First-principles data

As measured, NaTl2MoF6 (Fm-3m) has a density of 6.45 g/cm³ (elpasolite, powder). When the sodium thallium molybdenum fluoride NaTl2MoF6 (space group Fm-3m) is calculated with r2SCAN+U, the energy above the hull (EAH) is 0.0 meV atom⁻¹, the crystallographic density Dx is 6.67 g/cm3 and the formation energy with SOC is -2.521 eV per atom. When ZnAl2GeN4 (space group I-42m) is calculated with r2SCAN, the electronic contribution to the dielectric constant is 4.86, the lattice contribution to the static dielectric constant is 3.97, the optical index n is 2.20, the birefringence Δn is 0.003, the R (below Eg) is 0.141 and the electronic polarizability is 11.7 Å³ per formula unit.